DFT results

According to r2SCAN+rVV10, the reaction C8H11O3Si* + H* → C8H12O3Si at a full inhibitor layer of trimethoxy(phenyl)silane (bound by SiPh(OMe)3 + H* → SiC8H11O2* + CH4O; 1.8 per nm²) on amorphous Al2O3 surface bearing 7.2 OH groups per nm² (in-plane cell area 1.11 nm²) (remark: one patch of a glass that a learned potential made; the slab has a lower form) has a Bader charge of the reacting Al atom at the transition state of 2.59 e and a Bader charge of the reacting H atom at the transition state of 0.64 e.